[HSE12s+SOC] LaNi2Al5 [Immm], (010) slab, 17.5 Å thick: WF = 4.03 eV
[PBEsol] LiMoOsAl [F-43m], (110) slab, 4.3 Å thick: WF = 3.85 eV
[PBEsol] In2Sn [C2/m], (110) slab, 8.4 Å thick: WF = 4.09 eV
[PBEsol] cobalt titanium trioxide (CoTiO3) [R-3], (0001) slab, 9.2 Å thick: WF = 4.83 eV